First-principles data

crystal & symmetry & system & method & remark & result \\
\hline
Sc3PtGa2Al3 & P-62m & (10-10) surface, 17.3 Å film & r2SCAN+D3(BJ)-ATM & - & electronic density of states near the Fermi level (within about 0.2 eV) 0.436 states/eV per atom \\
δ′-NbN & P63/mmc & - & HSE12s & - & electronic density of states near the Fermi level (within about 0.4 eV) 0.148 states/eV per atom \\
NpOSe & P4/nmm & (100) facet, 9.5 Å film & DFT-PBEsol & - & mean nearest-neighbor separation 2.431 Å; slab thickness between the outermost nuclei 8.419 Å; minimum distance between any two atoms 2.116 Å \\
HgSbP & P3m1 & bismuth on the antimony site (Bi_Sb), 1 in 9 & DFT-PBEsol & - & lattice parameter along the a axis 3.844 Å; unit-cell parameter c 5.448 Å; average nearest-neighbor distance at the 3-coordinate dopant site 2.763 Å; relative change in mean atomic volume 0.769 % \\
ilmenite-type nickel titanate & - & fluorine on the oxygen site (F_O), 1 in 24 & DFT-r2SCAN & not the ground state & calculated largest spacing between adjacent energy levels near the Fermi level 1.933 eV; calculated HOMO-LUMO gap 0.000 eV \\
cubic barium stannate & - & calcium on the tin site (Ca_Sn), 1 in 8 & DFT-r2SCAN & - & largest local magnetic moment (spin contribution) 0.130 μ_B \\
PrIrGe & Pnma & - & DFT-r2SCAN & - & electronic density of states near the Fermi level (within about 0.4 eV) 0.812 states/eV per atom; spin polarization ratio near the Fermi energy 54.61 %; largest local magnetic moment (spin contribution) 2.050 μ_B \\
Mo2V2S3Se5 & Pm & bismuth on the vanadium site (Bi_V) (site 2 of 2), 1 in 4 & HISS & - & largest local magnetic moment (spin contribution) 1.700 μ_B \\
LaCoPbGeSi & Imm2 & - & MACE-MPA-0 (machine-learned potential) & - & G_Hill 17.10 GPa; VRH-averaged elastic modulus E 47.54 GPa; enthalpy of mixing ΔH_mix from the I4mm end members LaCoGe2Si and LaCoPb2Si 73.55 meV per atom; VRH Poisson's ratio 0.390; polycrystalline longitudinal sound velocity 3.448 km s⁻¹; transverse sound velocity v_t of the polycrystalline aggregate 1.462 km s⁻¹ \\
Ti3WAl2 & P4/mmm & neutral titanium-on-tungsten antisite defect (Ti_W), 24-atom cell, from the pure elements & SG4 & doubtful: it includes the strain energy of another functional's geometry & defect formation energy 0.25 eV \\
Ni3Cu2 & R-3m & (10-11) facet, 6.4 Å film & EAM (force field) & - & surface energy σ 2.92 J m-2 \\
LaAuAs & P3m1 & (11-20) facet, 11.0 Å film & MS-PBEl & - & workfunction 3.95 eV \\
CuC2NH2Br & - & tellurium on the bromine site (Te_Br) in a sheet, 25% Te & DFT-r2SCAN & - & calculated largest spacing between adjacent energy levels near the Fermi level 0.863 eV; calculated HOMO-LUMO gap 0.000 eV \\
Ge5Te6 & C2/m & - & DFT-PBEsol & - & Debye temperature from elastic constants 191.1 K \\
AlGa3Te10 & P1 & - & r2SCAN0 & doubtful: it includes the strain energy of another functional's geometry & enthalpy of mixing ΔH_mix from the C2/m end members Al2Te5 and Ga2Te5 0.495 meV per atom \\
Sn5SiGe6 & P1 & neutral Sn vacancy (next to 1 Ge and 3 Sn), 24-atom cell, from the pure elements & DFT-PBEsol & - & defect formation energy 1.39 eV \\